orthorhombic Ir₃Fe₃Pd (space group Cmcm) (P = 6 GPa) was studied in r2SCAN meta-GGA, where its cell volume per atom equals 13.2 Å^3/atom.